Computed values

GePb4C4Sn [I-4] was studied in r2SCAN meta-GGA, where its VRH shear modulus G equals 53.99 GPa, its Young's modulus E in the Hill approximation equals 133.4 GPa, its elastic stiffness constant C11 equals 144.6 GPa, its elastic stiffness constant C12 equals 47.59 GPa, its elastic stiffness constant C13 equals 59.58 GPa and its elastic stiffness constant C33 equals 134.3 GPa.
PdSi2Ta2 [P4/mbm] was studied in SevenNet-l3i5 (machine-learned potential), where its VRH shear modulus G equals 56.97 GPa, its Young's modulus E in the Hill approximation equals 155.1 GPa, its elastic stiffness constant C11 equals 261.0 GPa, its elastic stiffness constant C12 equals 138.1 GPa, its elastic stiffness constant C13 equals 172.9 GPa and its elastic stiffness constant C33 equals 199.1 GPa.